DFT results

gas-phase reaction AgCp → Ag + Cp / PBE0-D3(BJ) / shortest Ag-C distance to the leaving ligand in the reactant 2.159 Å / longest Ag-C distance to the leaving ligand in the reactant 3.427 Å / total Wiberg-Mayer bond order to the leaving ligand 0.88 / relaxed force constant of the bond that breaks 126 N/m / Bader charge on the leaving ligand in the reactant -0.37 e / electronic dissociation energy to unrelaxed fragments 172 kJ/mol